Calculated properties

Crystal, System, Functional, Remark, ΔE_ads for the molecularly adsorbed state (negative = stable) [eV]
hydroxylated α-cristobalite SiO2(101) (4.9 single silanols/nm²), "bis(ethylcyclopentadienyl)ruthenium adsorbed on a full inhibitor layer of (dimethylamino)trimethylsilane (bound by SiMe3(NMe2) + H* → SiC3H9* + C2H7N; 2.5 per nm²), supercell area of 1.63 nm²", optB88-vdW//r²SCAN+rVV10, not checked against measurements, -0.83